Crystal; Symmetry; Functional; Result
tetragonal Ti2CuAl; P4/mmm, #123; r2SCAN; "quadrupole coupling size (Cu) 19.9 MHz; highest NQR line (Cu) 9.97 MHz; field gradient Vzz (Al) -2.17 ×10²¹ V/m²; field gradient's asymmetry (Al) 0.09; quadrupole coupling size (Al) 7.69 MHz; highest NQR line (Al) 2.30 MHz"
Bi2SbS4I; C2/m; r2SCAN+rVV10; "quadrupole coupling size (Sb) 61.5 MHz; highest NQR line (Sb) 17.9 MHz; field gradient Vzz (I) 27.3 ×10²¹ V/m²; field gradient's asymmetry (I) 0.92; quadrupole coupling size (I) 454 MHz; highest NQR line (I) 122 MHz"